wurtzite aluminum nitride (space group P6$_{3}$mc), H$_{\mathrm{i}}$–Ti$_{\mathrm{Al}}$, charge -1, spin 1/2, about Cs symmetry
functional: DFT-HSE06
total spin-up minus spin-down population of the Al atoms: 0.04 electrons
total spin-up minus spin-down population of the H atoms: 0.04 electrons
total spin-up minus spin-down population of the N atoms: 0.08 electrons
total spin-up minus spin-down population of the Ti atoms: 0.84 electrons

theta-aluminium oxide (space group C2/m), Vac$_{\mathrm{O}}$–Mg$_{\mathrm{Al}}$, charge 0, spin 1/2, on the O site with 3 Al at a mean 1.83 Å and the Al site with 6 O at a mean 1.93 Å, about C1 symmetry
functional: r²SCAN on HSE06 geometries
remark: this charge is never the stable one
total spin-up minus spin-down population of the Al atoms: 0.59 electrons
total spin-up minus spin-down population of the Mg atoms: 0.11 electrons
total spin-up minus spin-down population of the O atoms: 0.30 electrons

hafnium dioxide (HfO$_{2}$) (space group Pca2$_{1}$), Vac$_{\mathrm{O}}$–Al$_{\mathrm{Hf}}$, charge 0, spin 1/2, on the O site with 4 Hf at a mean 2.18 Å, about C1 symmetry
functional: r²SCAN on HSE06 geometries
remark: the electron may be partly the host's own
total spin-up minus spin-down population of the Al atoms: 0.00 electrons
total spin-up minus spin-down population of the Hf atoms: 0.67 electrons
total spin-up minus spin-down population of the O atoms: 0.33 electrons

HfZrO4 (space group Pc), Al on Hf's site next to F on O's site, polar orthorhombic phase, Hf and Zr in alternate (001) planes, charge +1, spin 1/2, on the O site with 2 Hf and 1 Zr at a mean 2.11 Å, about C1 symmetry
functional: PBEsol on HSE06 geometries
remark: a lower, rearranged state exists
total spin-up minus spin-down population of the Al atoms: -0.01 electrons
total spin-up minus spin-down population of the F atoms: 0.01 electrons
total spin-up minus spin-down population of the Hf atoms: -0.01 electrons
total spin-up minus spin-down population of the O atoms: 1.03 electrons
total spin-up minus spin-down population of the Zr atoms: -0.02 electrons

hexagonal germanium oxide, F$_{\mathrm{O}}$–Al$_{\mathrm{Ge}}$, charge +1, spin 1/2, about C1 symmetry
functional: DD-PBE0 on HSE06 geometries
remark: HSE06, which gave the structure, may spread the hole too far
total spin-up minus spin-down population of the Al atoms: -0.01 electrons
total spin-up minus spin-down population of the F atoms: 0.00 electrons
total spin-up minus spin-down population of the Ge atoms: -0.01 electrons
total spin-up minus spin-down population of the O atoms: 1.02 electrons

bixbyite In2O3 (space group Ia-3), Al on In's site next to N on O's site, charge 0, spin 1/2, on the In site with 6 O at a mean 2.18 Å, about C1 symmetry
functional: PBEsol on HSE06 geometries
total spin-up minus spin-down population of the Al atoms: -0.01 electrons
total spin-up minus spin-down population of the In atoms: 0.01 electrons
total spin-up minus spin-down population of the N atoms: 0.72 electrons
total spin-up minus spin-down population of the O atoms: 0.27 electrons

cubic diamond (carbon), Vac$_{\mathrm{C}}$–Al$_{\mathrm{C}}$, charge 0, spin 1/2, about Cs symmetry
functional: PBEsol on HSE06 geometries
total spin-up minus spin-down population of the Al atoms: 0.03 electrons
total spin-up minus spin-down population of the C atoms: 0.97 electrons